First-principles data

* tetragonal hafnium oxide, neutral hafnium interstitial, 24-atom supercell at +3% (001) epitaxial strain: DFT (PBEsol) calculated maximum gap around the Fermi energy 2.438 eV, calculated energy gap between occupied and unoccupied states 0.792 eV [measured: undoped HfO2 (phase not stated): band gap = 5.6 eV]
* zinc germanium nitride in P3m1, (11-20) facet, 6.4 Å thick film: DFT (PBEsol) average nearest-neighbour interatomic distance 1.839 angstrom, distance between the top and bottom atomic planes of the slab 5.181 angstrom, smallest interatomic separation 1.740 angstrom